Simulation summary

Crystal, Case, Functional, Remark, Result
gas-phase dissociation Hf(NEt2)3⁺ (rearranged) → Hf(NEt2)2 + NEt2⁺ (rearranged), -, ωB97M-V//ωB97X-D3(BJ), not checked against measurements, reaction energy for dissociation at 0 K 4.36 eV
amorphous Ga2O3, "O atom (bonded to 4 Ga; to 3 Ga without the defect; 2.99 Å from the defect) at an O vacancy (charge 0; the missing O was bonded to 3 Ga; nearest metals Ga at 1.4 Å, Ga at 1.5 Å, Ga at 2.3 Å, Ga at 3.2 Å and Ga at 3.6 Å)", HSE06 on r2SCAN geometries, such values missed their lab check; a learned potential made the glass, electric quadrupole coupling constant C_Q of the O-17 nucleus -3.29 MHz